First-principles data

According to LDA, the As(S) defect in ordered W0.25Mo0.75S0.25Te1.75 (Pm, No. 6) (1 in every 4 substituted) (remark: doubtful: it includes the strain energy of another functional's geometry) has a substitution energy of 1.5 eV.
At the MACE-MPA-0 (machine-learned potential) level, Ge substituting for Ga in InGa2As2Sb (Cm) (under -1% of biaxial strain in the (001) plane (on the ordered crystal's own axes), 1 in 10) shows a substitution energy of 1.0 eV.
At the PBE level, the P(C) defect in Zr4Al2CN (P-3m1, No. 164) (1 in every 4 substituted) (remark: doubtful: it includes the strain energy of another functional's geometry) shows a substitution energy of 0.3 eV.
At the PBE+D3 level, Bi substituting for Ge in GeSi2C2Sn (I-4m2) (1 in 5) (remark: doubtful: it includes the strain energy of another functional's geometry) shows a substitution energy of 2.1 eV.
At the PBEsol level, P substituting for Te in ThGeTe (I4/mmm) (1 in 10) shows a substitution energy of 0.7 eV.
At the r2SCAN+rVV10 level, Au substituting for Co in fluorite-type CoSi2 (Fm-3m) (1 in 8) shows a substitution energy of 1.8 eV.
According to SevenNet-l3i5 (machine-learned potential), the In(Sc) defect in scandium aluminate (ScAlO3) (R32, No. 155) (1 in every 8 substituted) has a substitution energy of 5.0 eV.
At the PBE level, Si substituting for N (site 1 of 3) in YSc4N5 (R-3m) (1 in 15) (remark: doubtful: it includes the strain energy of another functional's geometry) shows a substitution energy of 6.3 eV.
At the RPBE+D3 level, Ge substituting for In in Ga2InN3 (P3m1) (1 in 4) (remark: doubtful: it includes the strain energy of another functional's geometry) shows a substitution energy of -0.3 eV.
At the MACE-MPA-0 (machine-learned potential) level, the Au(Ag) defect in B11 ZrAg (1 in every 16 substituted) (remark: doubtful: it relaxed to a cell whose proportions differ from the given one's by over 8%) shows a substitution energy of -0.8 eV.
According to r²SCAN, Au substituting for Hg in CdHgTe2 (P3m1) (1 in 9) has a substitution energy of 0.8 eV.
At the PBEsol level, the Si(Ga) defect in Cr3Ga (Pm-3n, No. 223) (1 in every 8 substituted) shows a substitution energy of -1.3 eV.